Simulation summary

HSE run on SiO2 on Si3N4, Si atom (bonded to 3 N at 1.79 to 2.07 Å; 3.5 Å from the defect's centre; 6.2 Å into the amorphous Si3N4 from the other interface) at an N vacancy (charge -3; 4.6 Å into the amorphous Si3N4 from the interface) in a stack (remark: one small model of the interface; atoms move off their sites) finished: q_IAO(Si) in the ground state = 0.57 e